Simulation summary

r²SCAN run on Sc2Cr4Al3C3 in C2/c, (20-1) surface, ending in Cr over C and Sc finished: electron work function = 3.93 eV
r²SCAN run on Gd3Y13O24 in C2 finished: closest Y–O contact distance = 2.25 angstrom, closest Gd–O contact distance = 2.28 angstrom
r²SCAN+rVV10 run on Cs2P3 in Fmmm, (001) surface, ending in half a plane of Cs over P, from the bulk band edges (remark: The ionisation energy lies outside the usual range, so it may be wrong) finished: ionisation energy = 1.40 eV
r²SCAN run on HfSiO4 in I41/amd, F on O's site next to Y on Hf's site finished: minimum energy found with respect to the nearest pair for charge 0 and defect–defect distance 4.04 Å = 0.37 eV, minimum energy found with respect to the nearest pair for charge 0 and defect–defect distance 4.24 Å = 0.29 eV, minimum energy found with respect to the nearest pair for charge 0 and defect–defect distance 4.35 Å = 0.34 eV, minimum energy found with respect to the nearest pair for charge 0 and defect–defect distance 4.53 Å = 0.21 eV, minimum energy found with respect to the nearest pair for charge 0 and defect–defect distance 4.89 Å = 0.32 eV
r²SCAN run on (001)-oriented Lu₂CaO₄ surface in Pnma, O-terminated, with O and Ca beneath finished: occupied surface-state energy referenced to the valence band top = 0.13 eV, energy separation of unfilled surface states below the conduction-band bottom = 0.26 eV, mean in-plane tensile surface stress = 0.0 N/m
r²SCAN+rVV10 run on β-InSe in P63/mmc finished: closest In–Se contact distance = 2.64 angstrom
r²SCAN+rVV10 with HSE06 band edges run on L-antimony(III) oxyfluoride in Pnma, Sn on the Sb site finished: number of unpaired electrons in the +1 charge state = 0.00, number of unpaired electrons in the 0 charge state = 1, number of unpaired electrons in the -1 charge state = 0.00
r²SCAN run on SrAlSiH in P3m1, (10-10) surface, ending in AlH over Si, from the bulk band edges finished: ionisation energy = 5.61 eV